First-principles data

RbKI2Br4 (#10) / r2SCAN+rVV10 (remark: without LO-TO splitting) / highest zone-center phonon frequency 169 cm⁻¹
yttrium gallium germanide (Y$_{4}$GaGe$_{3}$) (#25) / r2SCAN / density 5.81 g/cm³ / energy above competing phases 10 meV/atom / cohesive energy 4.81 eV/atom / states at Fermi level 0.52 per eV per atom
ThAsSe (P4/nmm) / r2SCAN / volume 24.4 Å³ per atom
rhombohedral O$_{6}$Pb$_{2}$ScTa / r2SCAN / electronic permittivity 5.72 / lowest optical vibration at Γ 50 cm⁻¹ / highest vibration at Γ, with the longitudinal shift 819 cm⁻¹
CaO$_{4}$Sb$_{2}$ (#12) / r2SCAN+rVV10 / mean electron effective mass 1.13 electron masses
PtTlBi intermetallic (#216), wavelength: 633, thickness: 10 / PBEsol, for the best-conducting or the mean polarisation / energy of the lowest plasmon for the best-conducting or the mean polarisation 11.03 eV
Br$_{2}$ClGeTl (#8) / PBE0 / net magnetic moment 0.00 μB per atom
KCu2S2 (I4/mmm) / r2SCAN / formation energy -0.70 eV per atom
Ca5Zn4Ga (P4/mmm) / r2SCAN / density 3.62 g/cm³ / energy above competing phases 41 meV/atom / cohesive energy 2.19 eV/atom / states at Fermi level 0.57 per eV per atom
sodium tin chloride (NaSnCl$_{3}$) (#62) / r2SCAN+rVV10 / volume 25.5 Å³ per atom
Sr3Ga2TiO8 (Pca21) / HSE06 / computed least direct gap 4.19 eV
cubic BiLi$_{3}$ (#225) / HSE06 / computed band gap 0.81 eV [experimental value: band gap 0.7 eV (thermal gap)]